We ran r²SCAN on triclinic Sr24FeIr7O48 [P-1] (remark: the magnetic order is undecided) and found that its highest magnetic moment on any atom is 2.41 μB, its magnetization is 0.00 T and its magnetic energy difference ΔE = E_other − E_FM (lowest-energy other order) is -13 meV per magnetic atom.